Simulation summary

crystal; space group; theory; result
Mg₄HfTe₆; P3̄1m, no. 162; HSE; theoretical direct band gap 1.36 eV
HfPtGe; P6₃mc, no. 186; HSE; "theoretical direct band gap 0.95 eV; theoretical SOC-corrected band gap 0.63 eV"